First-principles data

Task: estimate the r2SCAN+rVV10 result for monoclinic InTl4AlSb6 (space group Cm).
Answer: mean density of states in a window of roughly ±0.4 eV centred on E_F 0.098 states/eV per atom